DFT results

| Compound | Symmetry | Method | Remark | Orientationally averaged effective hole mass (harmonic average) [m_0] |
|---|---|---|---|---|
| Sc4AlGaN6 | Cmmm | PBEsol | doubtful: the gap is so narrow that the bands may be inverted | 0.337 |